{"formula": "tetragonal Y₂Pd₃GaSn₄", "sg": "P4̄m2", "xc": "r²SCAN", "ρλ along the worst axis [×10⁻¹⁶ Ω m²]": 57.0}
{"formula": "hexagonal Hf₆RuAs₂", "sg": "P6̄2m", "xc": "r²SCAN", "ρλ along the worst axis [×10⁻¹⁶ Ω m²]": 33.6}
{"formula": "rhombohedral ScPt₄Al₃", "sg": "R3̄m", "xc": "r²SCAN", "ρλ along the worst axis [×10⁻¹⁶ Ω m²]": 19.2}
{"formula": "hexagonal CaRh₃ZnSi", "sg": "P6̄m2", "xc": "r²SCAN", "ρλ along the worst axis [×10⁻¹⁶ Ω m²]": 26.9}
{"formula": "orthorhombic Cr₂B", "sg": "Pnma", "xc": "r²SCAN", "ρλ along the worst axis [×10⁻¹⁶ Ω m²]": 22.2}
{"formula": "tetragonal ZrTaNb", "sg": "I4mm", "xc": "r²SCAN", "ρλ along the worst axis [×10⁻¹⁶ Ω m²]": 11.5}
{"formula": "monoclinic Mg₄Ag₂Ga₃", "sg": "C2/m", "xc": "r²SCAN", "ρλ along the worst axis [×10⁻¹⁶ Ω m²]": 15.1}
{"formula": "tetragonal Gd₄Co₃Ga₁₆", "sg": "P4/mmm", "xc": "r²SCAN", "ρλ along the worst axis [×10⁻¹⁶ Ω m²]": 103}
{"formula": "hexagonal TiNb₂B₆", "sg": "P6/mmm", "xc": "r²SCAN", "ρλ along the worst axis [×10⁻¹⁶ Ω m²]": 9.10}
{"formula": "Ti2Co3Ga2", "sg": "R-3m", "xc": "r²SCAN", "ρλ along the worst axis [×10⁻¹⁶ Ω m²]": 32.0}
{"formula": "rhombohedral CaZr₂Zn₉", "sg": "R3̄m", "xc": "r²SCAN", "ρλ along the worst axis [×10⁻¹⁶ Ω m²]": 16.7, "spin polarization P of the electric current [%]": -13}
{"formula": "Sc6Fe2Ga", "sg": "Immm", "xc": "r²SCAN", "ρλ along the worst axis [×10⁻¹⁶ Ω m²]": 60.3, "spin polarization P of the electric current [%]": 10}
{"formula": "rhombohedral Ca₃PdAu₈", "sg": "R3m", "xc": "r²SCAN", "ρλ along the worst axis [×10⁻¹⁶ Ω m²]": 17.9}
{"formula": "tetragonal Zr₃MnRh₂", "sg": "P4/mmm", "xc": "r²SCAN", "ρλ along the worst axis [×10⁻¹⁶ Ω m²]": 59.6}
{"formula": "rhombohedral V₂PtC", "sg": "R3̄m", "xc": "r²SCAN", "ρλ along the worst axis [×10⁻¹⁶ Ω m²]": 23.4}
{"formula": "tetragonal CaLa₂Pd₃", "sg": "P4/mmm", "xc": "r²SCAN", "ρλ along the worst axis [×10⁻¹⁶ Ω m²]": 15.3}